Calculated properties

Crystal & Space group & Case & Method & Remark & Result \\
\hline
4H-SiC & P63mc & Al on Si's site next to a vacancy of C, on the hexagonal site of Si and the quasi-cubic site of C, net spin 0 μB at charge -1 and 1 μB at charge -2, in a metastable form at charge -1 & HISS & the spin is unsure; a lower electronic state was found; such values missed their lab check & vertical absorption energy for exciting an electron from the defect at charge -2 to the conduction band 0.91 eV; vertical emission energy for recombination of a valence band hole with the defect in charge state -2 2.77 eV \\
ordered Hf$_{0.5}$Zr$_{0.5}$O$_{2}$ & No. 7 & C$_{\mathrm{O}}$, on the O site with 1 Hf + 2 Zr neighbours at a mean 2.11 Å, net spin 0 μB at charge 0 and 1 μB at charge -1, in a metastable form at charge -1 & DFT-HSE06 & one charge is never the lowest (negative U); a lower electronic state was found; such energies were too low in their lab check & vertical absorption energy for exciting an electron from the defect at charge -1 to the conduction band 3.94 eV \\
bixbyite In$_{2}$O$_{3}$ & No. 206 & Co$_{\mathrm{In}}$, on the In site with 6 O neighbours at a mean 2.18 Å, net spin 4 μB at charge 0 and 3 μB at charge -1 & DFT-HSE06 & such energies were too low in their lab check & vertical absorption energy for exciting an electron from the defect at charge -1 to the conduction band 1.42 eV \\
baddeleyite-type HfO$_{2}$ & - & Vac$_{\mathrm{O}}$-H$_{\mathrm{i}}$ complex, on the O site with 4 Hf neighbours at a mean 2.20 Å, net spin 1 μB at charge 0 and 0 μB at charge -1, in a metastable form at charge 0 & DD-r2SCAN & one charge is never the lowest (negative U); such values missed their lab check & vertical absorption energy for exciting an electron from the defect at charge -1 to the conduction band 2.90 eV \\